At the binary-encounter-Bethe (BEB) theory on Hartree-Fock orbitals with an ωB97M-V threshold level, gaseous GeOBr2 (name: dibromooxogermanium) (remark: not checked against measurements) shows an ionization rate constant K_iz for Maxwellian electrons at T_e = 2 eV of 2.5e-16 m³/s, an ionization rate constant K_iz for Maxwellian electrons at T_e = 3 eV of 2.3e-15 m³/s, an ionization rate constant K_iz for Maxwellian electrons at T_e = 5 eV of 1.6e-14 m³/s and an ionization rate constant K_iz for Maxwellian electrons at T_e = 10 eV of 8.3e-14 m³/s.
According to binary-encounter-Bethe (BEB) theory on Hartree-Fock orbitals with an ωB97M-V threshold, gaseous HfCl2(NEtMe) (name: dichloro(ethylmethylamido)hafnium) (remark: not checked against measurements; Hartree-Fock's electronic state may differ from DFT's) has an ionization rate constant K_iz for Maxwellian electrons at T_e = 2 eV of 8.1e-16 m³/s, an ionization rate constant K_iz for Maxwellian electrons at T_e = 3 eV of 5e-15 m³/s, an ionization rate constant K_iz for Maxwellian electrons at T_e = 5 eV of 2.9e-14 m³/s and an ionization rate constant K_iz for Maxwellian electrons at T_e = 10 eV of 1.4e-13 m³/s.
At the binary-encounter-Bethe (BEB) theory on Hartree-Fock orbitals with an ωB97M-V threshold level, gaseous NiCl2(SMe2) (name: dichloro(dimethyl sulfide)nickel) (remark: not checked against measurements; its ionization threshold is unsure; Hartree-Fock's electronic state may differ from DFT's) shows an ionization rate constant K_iz for Maxwellian electrons at T_e = 2 eV of 3.3e-16 m³/s, an ionization rate constant K_iz for Maxwellian electrons at T_e = 3 eV of 3e-15 m³/s, an ionization rate constant K_iz for Maxwellian electrons at T_e = 5 eV of 2.1e-14 m³/s and an ionization rate constant K_iz for Maxwellian electrons at T_e = 10 eV of 1.2e-13 m³/s.
At the binary-encounter-Bethe (BEB) theory on Hartree-Fock orbitals with an ωB97M-V threshold level, gaseous InH(NMe3) (name: hydrido(trimethylamine)indium) (remark: not checked against measurements) shows an ionization rate constant K_iz for Maxwellian electrons at T_e = 2 eV of 1.5e-15 m³/s, an ionization rate constant K_iz for Maxwellian electrons at T_e = 3 eV of 7.1e-15 m³/s, an ionization rate constant K_iz for Maxwellian electrons at T_e = 5 eV of 3e-14 m³/s and an ionization rate constant K_iz for Maxwellian electrons at T_e = 10 eV of 1.2e-13 m³/s.
At the binary-encounter-Bethe (BEB) theory on Hartree-Fock orbitals with an ωB97M-V threshold level, gaseous TaBr (name: tantalum monobromide) (remark: not checked against measurements; its ionization threshold is unsure; Hartree-Fock's electronic state may differ from DFT's; a ground state's spin is unsure) shows an ionization rate constant K_iz for Maxwellian electrons at T_e = 2 eV of 8.5e-16 m³/s, an ionization rate constant K_iz for Maxwellian electrons at T_e = 3 eV of 4.9e-15 m³/s, an ionization rate constant K_iz for Maxwellian electrons at T_e = 5 eV of 2.3e-14 m³/s and an ionization rate constant K_iz for Maxwellian electrons at T_e = 10 eV of 9.1e-14 m³/s.
At the binary-encounter-Bethe (BEB) theory on Hartree-Fock orbitals with an ωB97M-V threshold level, gaseous Pt(CO)2(PF3) (name: dicarbonyl(trifluorophosphine)platinum) (remark: not checked against measurements; Hartree-Fock's electronic state may differ from DFT's) shows an ionization rate constant K_iz for Maxwellian electrons at T_e = 2 eV of 2.7e-16 m³/s, an ionization rate constant K_iz for Maxwellian electrons at T_e = 3 eV of 2.2e-15 m³/s, an ionization rate constant K_iz for Maxwellian electrons at T_e = 5 eV of 1.4e-14 m³/s and an ionization rate constant K_iz for Maxwellian electrons at T_e = 10 eV of 8.3e-14 m³/s.
At the binary-encounter-Bethe (BEB) theory on Hartree-Fock orbitals with an ωB97M-V threshold level, gaseous Mg(SH) (name: (sulfanyl)magnesium) (remark: not checked against measurements) shows an ionization rate constant K_iz for Maxwellian electrons at T_e = 2 eV of 1.1e-15 m³/s, an ionization rate constant K_iz for Maxwellian electrons at T_e = 3 eV of 5.7e-15 m³/s, an ionization rate constant K_iz for Maxwellian electrons at T_e = 5 eV of 2.4e-14 m³/s and an ionization rate constant K_iz for Maxwellian electrons at T_e = 10 eV of 8.7e-14 m³/s.
At the binary-encounter-Bethe (BEB) theory on Hartree-Fock orbitals with an ωB97M-V threshold level, gaseous As2H4 (name: diarsane) (remark: not checked against measurements) shows an ionization rate constant K_iz for Maxwellian electrons at T_e = 2 eV of 4.8e-16 m³/s, an ionization rate constant K_iz for Maxwellian electrons at T_e = 3 eV of 3.4e-15 m³/s, an ionization rate constant K_iz for Maxwellian electrons at T_e = 5 eV of 1.9e-14 m³/s and an ionization rate constant K_iz for Maxwellian electrons at T_e = 10 eV of 8.5e-14 m³/s.
According to binary-encounter-Bethe (BEB) theory on Hartree-Fock orbitals with an ωB97M-V threshold, gaseous TiCl3(acac) (name: (acetylacetonato)trichlorotitanium) (remark: not checked against measurements; Hartree-Fock's electronic state may differ from DFT's) has an ionization rate constant K_iz for Maxwellian electrons at T_e = 2 eV of 3.9e-16 m³/s, an ionization rate constant K_iz for Maxwellian electrons at T_e = 3 eV of 3.7e-15 m³/s, an ionization rate constant K_iz for Maxwellian electrons at T_e = 5 eV of 2.7e-14 m³/s and an ionization rate constant K_iz for Maxwellian electrons at T_e = 10 eV of 1.6e-13 m³/s.
At the binary-encounter-Bethe (BEB) theory on Hartree-Fock orbitals with an ωB97M-V threshold level, gaseous SiH(OMe)3 (name: trimethoxysilane) (remark: not checked against measurements) shows an ionization rate constant K_iz for Maxwellian electrons at T_e = 2 eV of 1.9e-16 m³/s, an ionization rate constant K_iz for Maxwellian electrons at T_e = 3 eV of 1.9e-15 m³/s, an ionization rate constant K_iz for Maxwellian electrons at T_e = 5 eV of 1.5e-14 m³/s and an ionization rate constant K_iz for Maxwellian electrons at T_e = 10 eV of 8.9e-14 m³/s.
At the binary-encounter-Bethe (BEB) theory on Hartree-Fock orbitals with an ωB97M-V threshold level, gaseous TaF5(CO) (name: carbonylpentafluorotantalum) (remark: not checked against measurements; its ionization threshold is unsure; Hartree-Fock's electronic state may differ from DFT's) shows an ionization rate constant K_iz for Maxwellian electrons at T_e = 2 eV of 1.3e-17 m³/s, an ionization rate constant K_iz for Maxwellian electrons at T_e = 3 eV of 2.6e-16 m³/s, an ionization rate constant K_iz for Maxwellian electrons at T_e = 5 eV of 3.7e-15 m³/s and an ionization rate constant K_iz for Maxwellian electrons at T_e = 10 eV of 3.5e-14 m³/s.
According to binary-encounter-Bethe (BEB) theory on Hartree-Fock orbitals with an ωB97M-V threshold, gaseous Ir(dmae) (name: (2-dimethylaminoethoxo)iridium) (remark: not checked against measurements; Hartree-Fock's electronic state may differ from DFT's) has an ionization rate constant K_iz for Maxwellian electrons at T_e = 2 eV of 2.1e-15 m³/s, an ionization rate constant K_iz for Maxwellian electrons at T_e = 3 eV of 9.6e-15 m³/s, an ionization rate constant K_iz for Maxwellian electrons at T_e = 5 eV of 4.2e-14 m³/s and an ionization rate constant K_iz for Maxwellian electrons at T_e = 10 eV of 1.7e-13 m³/s.
At the binary-encounter-Bethe (BEB) theory on Hartree-Fock orbitals with an ωB97M-V threshold level, gaseous tBuCl (name: tert-butyl chloride) (remark: not checked against measurements) shows an ionization rate constant K_iz for Maxwellian electrons at T_e = 2 eV of 2.3e-16 m³/s, an ionization rate constant K_iz for Maxwellian electrons at T_e = 3 eV of 2.1e-15 m³/s, an ionization rate constant K_iz for Maxwellian electrons at T_e = 5 eV of 1.6e-14 m³/s and an ionization rate constant K_iz for Maxwellian electrons at T_e = 10 eV of 8.9e-14 m³/s.
According to binary-encounter-Bethe (BEB) theory on Hartree-Fock orbitals with an ωB97M-V threshold, gaseous Ga(tBu)3 (name: tris(tert-butyl)gallium) (remark: not checked against measurements) has an ionization rate constant K_iz for Maxwellian electrons at T_e = 2 eV of 1e-15 m³/s, an ionization rate constant K_iz for Maxwellian electrons at T_e = 3 eV of 7.2e-15 m³/s, an ionization rate constant K_iz for Maxwellian electrons at T_e = 5 eV of 4.5e-14 m³/s and an ionization rate constant K_iz for Maxwellian electrons at T_e = 10 eV of 2.4e-13 m³/s.
According to binary-encounter-Bethe (BEB) theory on Hartree-Fock orbitals with an ωB97M-V threshold, gaseous ZnMe(CH2Ph) (name: (benzyl)(methyl)zinc) (remark: not checked against measurements) has an ionization rate constant K_iz for Maxwellian electrons at T_e = 2 eV of 9e-16 m³/s, an ionization rate constant K_iz for Maxwellian electrons at T_e = 3 eV of 5.8e-15 m³/s, an ionization rate constant K_iz for Maxwellian electrons at T_e = 5 eV of 3.2e-14 m³/s and an ionization rate constant K_iz for Maxwellian electrons at T_e = 10 eV of 1.5e-13 m³/s.
According to binary-encounter-Bethe (BEB) theory on Hartree-Fock orbitals with an ωB97M-V threshold, gaseous MoF2 (name: molybdenum difluoride) (remark: not checked against measurements; Hartree-Fock's electronic state may differ from DFT's) has an ionization rate constant K_iz for Maxwellian electrons at T_e = 2 eV of 1.6e-16 m³/s, an ionization rate constant K_iz for Maxwellian electrons at T_e = 3 eV of 1.1e-15 m³/s, an ionization rate constant K_iz for Maxwellian electrons at T_e = 5 eV of 7e-15 m³/s and an ionization rate constant K_iz for Maxwellian electrons at T_e = 10 eV of 3.8e-14 m³/s.